Calculated properties

Crystal, Method, HSE06 band gap volume deformation potential [eV], Volume deformation potential aV of the smallest direct HSE06 gap [eV]
chalcopyrite In₀.₅Al₀.₅As, HSE06 under pressure (with r2SCAN+rVV10's cells and pressures), -7.14, -7.14